At the r²SCAN+D3(BJ) level, Na₂SrSnI₆ [R3] (remark: doubtful: it includes the strain energy of another functional's geometry) shows an energy of formation of -1.55 eV per atom.
At the DFT-PBEsol level, CuAgGa2S2Se2 [P1] shows an energy of formation of -0.49 eV per atom.
According to DFT-HSE06, VIr₃ [P6₃/mmc] (remark: doubtful: it includes the strain energy of another functional's geometry) has an energy of formation of -0.61 eV per atom.
At the PET-MAD-S 1.6 (machine-learned potential) level, Cs3AuI2 [I4/mmm] shows an energy of formation of -1.36 eV per atom.
According to PET-OMAD-S (machine-learned potential), AgAsSe [Pnma] has an energy of formation of -0.01 eV per atom.
At the OFR2 level, half-Heusler HfPtPb shows an energy of formation of -0.75 eV per atom.
According to OFR2, BiPO4 [Cmcm] has an energy of formation of -1.93 eV per atom. In the lab, BiPO4 (monoclinic, P21/c) shows a formation enthalpy of -1173 kJ/mol, or -2.026 eV/atom.
At the DFT-r2SCAN level, Al₂NP [Pmn2₁] shows an energy of formation of -0.89 eV per atom.
According to DFT (LDA), Ta₂W₂Ir [I4/mmm] has an energy of formation of -0.20 eV per atom.
At the DFT-PBEsol level, Sc2Ni2Pb [Immm] shows an energy of formation of -0.43 eV per atom.
At the r²SCAN+D3(BJ)-ATM level, Ba₃Lu₄O₉ [R3] (remark: doubtful: it includes the strain energy of another functional's geometry) shows an energy of formation of -3.54 eV per atom.
At the MACE-MPA-0 (machine-learned potential) level, ZnLaYAl [F-43m] shows an energy of formation of -0.37 eV per atom.